Computed values

Compound	System	Theory	Remark	Te(5p) character of the attached electron's orbital after anion fragmentation [%]	r.m.s. radius of the captured electron's orbital in the anion after dissociation [angstrom]
gaseous TeHMe	name: hydrido(methyl)tellurium	ωB97M-V//ωB97X-D3(BJ)	the ion is at best metastable	99	1.7
gaseous TeH(NHMe)	name: hydrido(methylamido)tellurium	ωB97M-V//ωB97X-D3(BJ)	-	99	1.7